Q: What does r²SCAN give for GdAuO$_3$ (Pbcm, orthorhombic)?
A: The magnitude of the Gd spin magnetic moment with spin-orbit coupling is 6.84 μ_B.

Q: What does r²SCAN give for Li$_2$U$_2$ZrS$_6$ (C2/m, monoclinic)?
A: The magnitude of the U spin magnetic moment with spin-orbit coupling is 2.24 μ_B, the magnitude of the Zr spin magnetic moment with spin-orbit coupling is 0.26 μ_B and the spin contribution to the total magnetic moment with SOC is 5.77 μB per formula unit.

Q: What does r2SCAN+rVV10 give for RbAmTe$_2$ (P6$_3$/mmc, hexagonal)?
A: The magnitude of the Am spin magnetic moment with spin-orbit coupling is 6.00 μ_B and the magnitude of the Te spin magnetic moment with spin-orbit coupling is 0.14 μ_B.

Q: What does r²SCAN give for Rb4AuO4 (I4/m)?
A: The magnitude of the Au spin magnetic moment with spin-orbit coupling is 0.18 μ_B, the magnitude of the O spin magnetic moment with spin-orbit coupling is 0.12 μ_B and the spin contribution to the total magnetic moment with SOC is 0.75 μB per formula unit.